* AlN(0001), with three F for every four top Al atoms, ligand transfer F* + BCl3 → Cl* + BFCl2, which hands Cl to a top Al atom (originally bonded to 3 N and 3 F), 1.33 nm² cell: ωB97M-V//r2SCAN+rVV10 (remark: not checked against measurements; the polar slab has an unscreened field) most strongly bound state energy found, relative to the isolated reactants -2.73 eV, reaction energy from the most stable bound state found to the separated products 2.14 eV